Compound  Symmetry  System  Theory  Remark  Result
Ge-Ge bond oxidation by aqueous peracetic acid (Ge cluster model GeH2(GeH3)-GeH3)  -  3 further explicit waters, etchant at 1 mol/L, one-step oxidation  B3LYP-D4/C-PCM  this method missed its lab check; B3LYP-D4 and ωB97M-V disagree, so the saddle may be misplaced; ωB97M-V's barriers for Ge and SiGe are far above those from measured etch rates  ΔG(lower → upper point) at T = 25 °C using the barrier-determining pair from ωB97M-V 125.1 kJ mol⁻¹
2H-MoSe2  P63/mmc  interstitial Al  HSE06 hybrid DFT  a lower state may be missing; a further charge may be stable; this method missed its lab check  lower limit of the stable charge states 0.00 e
bare (0001)-oriented ruthenium surface  -  Se atom (bonded to 3 Ru of the surface) of reacted H2Se (split into Se (on Ru) and 2 × H (on Ru)), coverage 0.99 per nm²  r2SCAN ΔSCF on r2SCAN+rVV10 geometries  not checked against measurements; other products may be lower  ΔBE(Se 3d5/2) vs. Se bonded to 2 H in gas-phase H2Se, after adding the work function Φ of the adsorbate-free surface -3.56 eV; initial-state Se 3d5/2 binding energy shift (vs. Se bound to 2 H in gaseous H2Se, work function of the adsorbate-free surface added) 0.77 eV; screening contribution to the Se 3d5/2 binding energy shift with respect to Se bound to 2 H in gaseous H2Se, with the work function of the adsorbate-free surface added -4.33 eV
AlH(CH3)2Br(ads) → AlH(CH3)2(ads) + Br(ads) on Al-terminated Al3Ta(110)  -  -  rev-vdW-DF2  this method missed its lab check; the barrier may be too low, as DFT didn't follow the whole path  forward barrier Ea,fwd, referenced to the adsorbed reactant 0.49 eV
neutral H atom interacting with a neutral Ru atom in vacuum  -  lowest electronic state found, relative to the separate atoms  scalar-relativistic PBE0  not checked against measurements  E_int at R = 0.05 Å 8339.5 eV; E_int at R = 0.07 Å 5215.9 eV; E_int at R = 0.1 Å 3046.5 eV; E_int at R = 0.125 Å 2109.4 eV; E_int at R = 0.15 Å 1530.0 eV; E_int at R = 0.2 Å 894.9 eV
the Σ5 (210)[001] symmetric tilt grain boundary in CsCl-type RhAl  -  -  RPBE  not checked against measurements  W_sep 2.46 J m⁻²
reaction of adsorbed MoH with adsorbed H to give adsorbed Mo and adsorbed H2 on the (321) surface of molybdenum  -  -  RPBE//rev-vdW-DF2  probably too high; no saddle, and the path may rise further  energy of the highest point on the proposed path relative to the reactants adsorbed separately 1.06 eV
alpha-quartz silica  P3_221, No. 154  Mg on the Si site (MgSi), in its lowest form at each charge  HSE06 hybrid DFT  not checked against measurements  E_f(strained) − E_f(unstrained) for q = -2 at EF = E_VBM, hydrostatic ΔV/V0 = -1.5% 47 meV; E_f(strained) − E_f(unstrained) for q = -2 at EF = E_VBM, hydrostatic ΔV/V0 = +1.5% -50 meV; E_form(ε_biax = -2%) − E_form(ε_biax = 0), (001) plane, q = -2, EF = EV 144 meV; E_form(ε_biax = +2%) − E_form(ε_biax = 0), (001) plane, q = -2, EF = EV -179 meV; ΔE_form (-1% strain, uniaxial stress ∥ [100], q = -2, EF at VBM, most stable orientation) 2 meV; ΔE_form (+1% strain, uniaxial stress ∥ [100], q = -2, EF at VBM, most stable orientation) -82 meV
amorphous InGaZnO4 with one O atom replaced by F  -  at an O site originally bonded to Ga at 1.90 Å, Zn at 2.13 Å, In at 2.18 Å, In at 2.25 Å  r2SCAN meta-GGA  a learned potential made the glass; not checked against measurements; one site in one model  reaction energy for filling the oxygen vacancy with ½F2 (charge state 0 → +1, Fermi level at the CBM, negative if favorable) -4.93 eV; reaction energy for filling the oxygen vacancy with ½F2 (charge state +2 → +1, Fermi level at the CBM, negative if favorable) -4.62 eV
B1 magnesium oxide  -  H at an interstitial site (H_i), charge -1, atom: Mg with 6 O at 1.97 to 2.13 Å, 3.5 Å from the defect  r2SCAN meta-GGA  -  net Bader charge on Mg in the ground state 1.66 e; Bader charge difference Δq of Mg (defective minus pristine crystal) -0.01 e
structurally amorphous OsAl  -  melt-quenched  DFT (PBEsol)  a learned potential made the glass  density (ρ) 12.4 g/cc; volume change from the Pm-3m crystal with as many atoms (uncertain by 0.5 points or more) 8.7 %
Li2ZnGe  P6_3/mmc, No. 194  r2SCAN structure  HSE06 + Boltzmann transport with a constant relaxation time  the same calculation in r2SCAN missed its lab check on Hall coefficients for a constant mean free path; so anisotropic that a polycrystal's value can lie far from the mean  ordinary Hall coefficient for B ∥ a and ωcτ ≪ 1 at 295 K (RH < 0 for electrons) -37.3 ×10⁻¹⁰ m³/C; low-field ordinary Hall coefficient RH at 295 K for B ∥ c 9.11 ×10⁻¹⁰ m³/C; direction-averaged initial slope dρ_H/dB of the ordinary Hall resistivity at 295 K (negative if electron-like) -21.8 ×10⁻¹⁰ m³/C
amorphous In-Ga-Zn oxide (In:Ga:Zn = 5:1:3)  -  O atom (bonded to 1 In, 1 Ga and 2 Zn; 2.81 Å from the defect) at an O vacancy holding one H (charge -1; as H on metal; the missing O was bonded to 2 In, 1 Ga and 1 Zn; nearest metals In at 1.8 Å, In at 1.9 Å, In at 2.7 Å, In at 3.3 Å and Ga at 3.6 Å)  HSE06 on r2SCAN geometries  such values missed their lab check; a learned potential made the glass; it may ionize in a larger cell; metals trap two of the electrons, and in HSE06 such forms are almost never as stable as charge +1; the sign means little, as η is near 1  ¹⁷O quadrupolar coupling constant C_Q -2.42 MHz
gas-phase dissociation AlF3(py)⁺ → AlF2(py)⁺ + F  -  py: pyridine  ωB97M-V//ωB97X-D3(BJ)  not checked against measurements  dissociation energy (T = 0 K) 2.08 eV
SiN(CH3)2* + H* → HN(CH3)2* + Si* on the silicon-terminated (110) surface of Mo3Si  -  -  RPBE//rev-vdW-DF2  -  activation energy Ea (reference: reactants adsorbed separately) 1.21 eV
Al(N(CH3)2)3F surface species on the Al-terminated (110) facet of γ-phase TiAl  -  -  r2SCAN+rVV10//rev-vdW-DF2  the same calculation in rev-vdW-DF2 missed its lab check; the slab's lower magnetic state isn't used  formation energy relative to Al(s), CH4(g), NH3(g), HF(g) and H2(g) 1.06 eV